First-principles data

DFT-HSE06 gives potassium barium iridium oxide (K$_2$BaIrO$_4$) in I$\bar{4}$m2, #119 ((001) biaxial strain, ε = +1%) a calculated electronic band gap of 2.4 eV.

DFT-PBEsol predicts that CrMoCN in P3m1, #156 ((0001) biaxial strain, ε = +2%) has a density of states within about 0.2 eV of the Fermi energy of 0.514 states/eV per atom, an average band velocity magnitude at E$_F$ of 3.918 10⁵ m/s, a total energy per atom referenced to zero strain of 15.55 meV atom⁻¹ and a mean in-plane normal stress in the tension-positive convention of 13.48 GPa.

TPSS gives the Pd-Sn compound PdSn$_4$ in Ccce, #68 ((001) biaxial strain, ε = +2%) (remark: doubtful) a density of states within about 0.2 eV of the Fermi energy of 0.383 states/eV per atom.

r2SCAN+rVV10 gives In3GaAs3Bi in P4/mmm (remark: doubtful) a 589 nm extinction coefficient of 4.639.

PBEsol+SOC gives Fe2Pd5Ni2Si in P4/mmm a calculated electronic band gap of 0.0 eV.

SevenNet-l3i5 (machine-learned potential) predicts that tungsten vanadium nitride (W$_3$VN$_4$) in Fmm2, #42 has a frequency of the lowest Γ-point optical mode (negative values denote imaginary frequencies) of 31.30 1/cm.

DFT-PBEsol gives platinum copper fluoride (PtCuF$_4$) in Immm, #71 (uniaxially strained by +1.5% along [100]) a mean atomic volume of 13 A^3/atom.

DFT-r2SCAN predicts that the Ag-Au-Cu-Sn compound AgAu$_7$CuSn$_2$ in Cm, #8 (uniaxially strained by -2.25% along [100]) has a mean atomic volume of 19 A^3/atom.

rev-vdW-DF2 gives FeGeO$_2$ in Cm, #8 a formation energy from the elements of -1.1 eV atom⁻¹.

DFT (LDA) gives MgTiAu4 in Cmmm a density of states within about 0.2 eV of the Fermi energy of 0.371 states/eV per atom.

vdW-DF predicts that CrB-type ScSi in Cmcm (at 8 GPa) has a density of states within about 0.2 eV of the Fermi energy of 0.513 states/eV per atom and an average band velocity magnitude at E$_F$ of 4.258 10⁵ m/s.

DFT-PBEsol gives rubidium yttrium thallium selenide (RbY$_2$TlSe$_4$) in P$\bar{6}$m2, #187 ((11$\bar{2}$0) biaxial strain, ε = +2%) (remark: doubtful) a m$_e$* of 0.68 m_e.

PBEsol0 gives CsIn4I5 in R-3m (remark: without LO-TO splitting) an ω$_{max}$(Γ) of 96 1/cm.

MACE-MPA-0 (machine-learned potential) predicts that Ba2PdS in R-3m (on the lattice of Ba2PdSe) has a G$_{Hill}$ of 15.09 GPa, a VRH-averaged elastic modulus E of 38.16 GPa, an elastic stiffness c11 of 48.56 GPa, an elastic stiffness c12 of 17.18 GPa, an elastic stiffness c13 of 16.77 GPa and an elastic stiffness c33 of 44.37 GPa.

DFT-HSE06 predicts that GePbMg$_2$O$_4$ in Pmm2, #25 has a calculated electronic band gap of 0.7 eV.

DFT (LDA) gives SbS$_2$ in C2/m, #12 ((001) biaxial strain, ε = -1.5%) a m$_e$* of 0.30 m_e.